Calculated properties

the reaction Si2* → 2 Si* on Si-terminated C54-TiSi2(111) was studied in harmonic transition-state theory on optB88-vdW//rev-vdW-DF2 (remark: the same calculation in rev-vdW-DF2 missed its lab check on barriers; the saddle has no imaginary mode on a rigid slab; the surface itself rearranges), where its log10 of the forward rate coefficient in s⁻¹ at 200 °C equals 6.7, its log10 of the forward rate coefficient in s⁻¹ at 300 °C equals 7.7 and its log10 of the forward rate coefficient in s⁻¹ at 400 °C equals 8.5. the bond-breaking step that turns adsorbed CH2NH into adsorbed CHNH plus hydrogen adatom on Si/Ti-terminated Ti5Si3(0001) was studied in harmonic transition-state theory on rev-vdW-DF2 (remark: this method missed its lab check on barriers; the program warned about an electronic state), where its log10 of the forward rate coefficient in s⁻¹ at 200 °C equals 9.4, its log10 of the forward rate coefficient in s⁻¹ at 300 °C equals 10.0, its log10 of the forward rate coefficient in s⁻¹ at 400 °C equals 10.5, its log10 of the backward rate constant in site⁻¹ s⁻¹ at 300 °C and unit coverages equals -4.0 and its log10 of the reactive sticking coefficient at 300 °C equals 0.0. PF2(a) → PF(a) + F(a) on the Si-terminated (111) face of CoSi2 was studied in harmonic transition-state theory on RPBE//rev-vdW-DF2, where its log10 of the forward rate coefficient in s⁻¹ at 200 °C equals 6.9, its log10 of the forward rate coefficient in s⁻¹ at 300 °C equals 8.0, its log10 of the forward rate coefficient in s⁻¹ at 400 °C equals 8.8 and its log10 of the backward rate constant in site⁻¹ s⁻¹ at 300 °C and unit coverages equals 1.3. the reaction Al(C2H5)I* → Al(C2H5)* + I* on Al/Sc-terminated Al3Sc(111) was studied in harmonic transition-state theory on rev-vdW-DF2 (remark: this method missed its lab check on barriers), where its log10 of the forward rate coefficient in s⁻¹ at 200 °C equals 12.2, its log10 of the forward rate coefficient in s⁻¹ at 300 °C equals 12.3, its log10 of the forward rate coefficient in s⁻¹ at 400 °C equals 12.3 and its log10 of the backward rate constant in site⁻¹ s⁻¹ at 300 °C and unit coverages equals 11.2. the reaction Al(acac)I* → AlI* + acac* on Al-terminated θ-CuAl2(001) (acac: acetylacetonate) was studied in harmonic transition-state theory on r²SCAN+rVV10//rev-vdW-DF2 (remark: the same calculation in rev-vdW-DF2 missed its lab check on barriers; the surface itself rearranges), where its log10 of the forward rate coefficient in s⁻¹ at 200 °C equals 0.0, its log10 of the forward rate coefficient in s⁻¹ at 300 °C equals 2.2, its log10 of the forward rate coefficient in s⁻¹ at 400 °C equals 3.8 and its log10 of the backward rate constant in site⁻¹ s⁻¹ at 300 °C and unit coverages equals 6.1. Within harmonic transition-state theory on optB88-vdW//rev-vdW-DF2, the reaction of surface-bound Mo(OH)N with one hydrogen adatom that leaves MoN and H2O adsorbed on the Mo/N-terminated (001) face of beta-phase Mo2N (remark: the same calculation in rev-vdW-DF2 missed its lab check on barriers; the program warned about an electronic state; the saddle is only one stage's, and another may be higher; DFT didn't follow the whole path) is found to have a log₁₀(k_1/s⁻¹), forward step, per site with θ = 1 for each adsorbed reactant, T = 200 °C of -11.3, a log₁₀(k_1/s⁻¹), forward step, per site with θ = 1 for each adsorbed reactant, T = 300 °C of -6.9, a log₁₀(k_1/s⁻¹), forward step, per site with θ = 1 for each adsorbed reactant, T = 400 °C of -3.9 and a log10 of the backward rate constant in site⁻¹ s⁻¹ at 300 °C and unit coverages of 7.5. Within harmonic transition-state theory on RPBE//rev-vdW-DF2, splitting of CH3C(C)(CH3)NH2* into co-products CH3C(C)CH3* and NH2* on the (0001) face of ruthenium is found to have a log10 of the forward rate coefficient in s⁻¹ at 200 °C of 3.1, a log10 of the forward rate coefficient in s⁻¹ at 300 °C of 4.9, a log10 of the forward rate coefficient in s⁻¹ at 400 °C of 6.2 and a log10 of the backward rate constant in site⁻¹ s⁻¹ at 300 °C and unit coverages of 0.8. splitting of CH3CH* into co-products CH3* and CH* on the (111) face of molybdenum was studied in harmonic transition-state theory on RPBE//rev-vdW-DF2, where its log10 of the forward rate coefficient in s⁻¹ at 200 °C equals 3.1, its log10 of the forward rate coefficient in s⁻¹ at 300 °C equals 4.7, its log10 of the forward rate coefficient in s⁻¹ at 400 °C equals 5.9 and its log10 of the backward rate constant in site⁻¹ s⁻¹ at 300 °C and unit coverages equals 1.4. Within harmonic transition-state theory on RPBE//rev-vdW-DF2, the reaction PF* → F* + P* on Ru/Si-terminated CsCl-type RuSi(110) is found to have a log10 of the forward rate coefficient in s⁻¹ at 200 °C of 9.3, a log10 of the forward rate coefficient in s⁻¹ at 300 °C of 9.9, a log10 of the forward rate coefficient in s⁻¹ at 400 °C of 10.3 and a log10 of the backward rate constant in site⁻¹ s⁻¹ at 300 °C and unit coverages of 5.4. the reaction Si2Cl6* → SiCl2SiCl3* + Cl* on Si-terminated IrSi(011) (axes b < a < c) was studied in harmonic transition-state theory on rev-vdW-DF2 (remark: this method missed its lab check on barriers), where its log10 of the forward rate coefficient in s⁻¹ at 200 °C equals 5.2, its log10 of the forward rate coefficient in s⁻¹ at 300 °C equals 6.4, its log10 of the forward rate coefficient in s⁻¹ at 400 °C equals 7.3, its log10 of the backward rate constant in site⁻¹ s⁻¹ at 300 °C and unit coverages equals -9.6 and its log10 of the reactive sticking coefficient at 300 °C equals -6.0. Within harmonic transition-state theory on RPBE//rev-vdW-DF2, the reaction AlH(CH3)Br* → AlHBr* + CH3* on Al-terminated Al3Ti(110) (remark: the saddle is mainly another motion than the bond's breaking) is found to have a log10 of the forward rate coefficient in s⁻¹ at 200 °C of 6.5, a log10 of the forward rate coefficient in s⁻¹ at 300 °C of 7.5, a log10 of the forward rate coefficient in s⁻¹ at 400 °C of 8.2, a log10 of the backward rate constant in site⁻¹ s⁻¹ at 300 °C and unit coverages of 10.0 and a log10 of the reactive sticking coefficient at 300 °C of -0.4. Within harmonic transition-state theory on rev-vdW-DF2, the reaction Zn(Me-amd)(C2H5)* → Zn(C2H5)* + Me-amd* on Ir(111) (Me-amd: N,N'-dimethylacetamidinate) (remark: this method missed its lab check on barriers; no saddle was found on the path) is found to have a log10 of the forward rate coefficient in s⁻¹ at 200 °C of 12.8, a log10 of the forward rate coefficient in s⁻¹ at 300 °C of 13.0, a log10 of the forward rate coefficient in s⁻¹ at 400 °C of 13.1, a log10 of the backward rate constant in site⁻¹ s⁻¹ at 300 °C and unit coverages of 6.3 and a log10 of the reactive sticking coefficient at 300 °C of 0.0.